| Crystal | Space group | Method | Surface formation energy [J m⁻²] |
|---|---|---|---|
| TiTa5C6(10-1) surface | #12 | r2SCAN | 1.78 |
| Sc3PdGa3(20-1) surface | #12 | r2SCAN | 1.09 |